Simulation summary

w-aluminum nitride, substitutional Au impurity at the Al site, charge 0, spin 1, about C1 symmetry, nucleus: Al with 4 N at 1.87 to 1.89 Å, 3.22 Å from the atom with the most spin by HSE06 → quadrupole coupling eQVzz/h of ²⁷Al -2.62 MHz, field-gradient asymmetry η 0.28, net spin on the atom (in its Voronoi cell) 0.004 electrons, net s spin on the atom (in its PAW sphere) -0.002 electrons, net p spin on the atom (in its PAW sphere) -0.002 electrons, net d spin on the atom (in its PAW sphere) 0.004 electrons